Simulation summary

## chalcopyrite CdGeAs2 in I-42d, Y(Cd), 1 in 10
TM results
calculated gap between filled and empty levels: 0.000 eV